{"formula": "As4 Os3 Sb2", "sg": "P2_1/c", "xc": "r²SCAN", "formation enthalpy [eV atom⁻¹]": -0.16}
{"formula": "Os-Ga compound OsGa2", "sg": "Fddd", "xc": "r²SCAN", "volume [Å^3/atom]": 14.1}
{"formula": "Ba2 Ge1 Mn2 Sb3", "sg": "Imm2", "xc": "r²SCAN", "density [g/cm^3]": 5.60, "E_coh per atom [eV atom⁻¹]": 3.44}
{"formula": "sodium gadolinium iridium oxide (Na3Gd2Ir2O8)", "sg": "P2", "xc": "r²SCAN", "volume [Å^3/atom]": 13.4}